[rev-vdW-DF2] Si3H8* → SiH3SiH2SiH2* + H* on CoSi(100) (Co/Si-terminated) with 1.3 nm⁻² of preadsorbed N,N'-diisopropylacetamidinate, 1.56 nm² cell, iPr-amd: N,N'-diisopropylacetamidinate (remark: this method missed its lab check on clean surfaces' barriers; an adsorbate has partly split; an adsorbed state may be short-lived; it may split as it lands; no saddle, as the path falls straight to the products): barrier along the proposed path, relative to the adsorbed reactant = 0.23 eV
[rev-vdW-DF2] elementary step *SiHCH3 → *SiCH3 + *H on tetragonal-phase MoSi2(110) with mixed Mo/Si termination (remark: this method missed its lab check; no saddle was found on the path; the top lies below the separated reactants or products): barrier along the proposed path, relative to the adsorbed reactant = 0.05 eV
[RPBE//rev-vdW-DF2] splitting of Ti(NH2)(HI)I2* into Ti(NH2)I2* + HI* on the mixed nitrogen/titanium-terminated TiN(100) surface (remark: a bond is so stretched that an adsorbate may be little more than its pieces; no saddle was found on the path; the top lies below the separated reactants or products): barrier along the proposed path, relative to the adsorbed reactant = -0.08 eV
[rev-vdW-DF2] reaction Al(iPr-amd)(CH3)2* → Al(iPr-amd)(CH3)* + CH3* on Al/Cu-terminated θ-CuAl2(101), iPr-amd: N,N'-diisopropylacetamidinate (remark: this method missed its lab check; an earlier saddle may be higher; no saddle was found on the path): barrier along the proposed path, relative to the adsorbed reactant = 0.30 eV, top of the proposed energy profile, with the gas-phase reactant as the zero of energy = -0.70 eV
[RPBE//rev-vdW-DF2] reaction Ir(C2H4)2(Cp)* → Ir(cyclo[CCHCHCHCH])(C2H4)2* + H* on Ir(111) precovered with 5.0 O per nm², 1.61 nm² cell (remark: the barrier may be too low, as DFT didn't follow the whole path; no saddle, as the path falls straight to the products; the reactant is unbound in this method, so this means little): barrier along the proposed path, relative to the adsorbed reactant = 0.68 eV
[rev-vdW-DF2] RuF5* → RuF4* + F* on Ru/Si-terminated CsCl-type RuSi(110) with 10.3 H/nm² preadsorbed, 0.97 nm² cell (remark: this method missed its lab check on clean surfaces' barriers; the layer rearranges into a higher form than its reference, and a lower one may exist; it may split as it lands; the barrier may be far too high, as the path may not begin at the reactant's lowest pose; the barrier may be far too high, as the top wasn't joined to the reactant; no saddle, as the path falls straight to the products): barrier along the proposed path, relative to the adsorbed reactant = 0.36 eV
[RPBE//rev-vdW-DF2] O3* → O2* + O* on Ru(0001) precovered with 2.9 PF3/nm², 1.02 nm² cell (remark: an adsorbed state may be short-lived; only a state on top of the layer, and a chemisorbed one may have been missed; it may split as it lands; no saddle was found on the path): barrier along the proposed path, relative to the adsorbed reactant = 0.03 eV
[r²SCAN+rVV10//rev-vdW-DF2] Al(CH3CH(CH2)CH3)(CH3)* ⟶ Al(CH3)* + CH3CH(CH2)CH3* over the Al termination of D023-type ZrAl3(110) (remark: the same calculation in rev-vdW-DF2 missed its lab check; no saddle, as the path falls straight to the products; the top lies below the separated reactants or products): barrier along the proposed path, relative to the adsorbed reactant = -0.02 eV